Computed values

Formula & Space group & Functional & Theoretical band gap [eV] \\
\hline
NbPd3 & P6_3/mmc & DFT-r2SCAN & 0.00 \\
CuCdBeGaTe4 & I-4 & DFT-r2SCAN & 1.15 \\
NaTaN2 & I-42d & DFT-HSE06 & 3.79 \\
BaLa2Se4 & I-42d & r²SCAN+rVV10 & 2.16 \\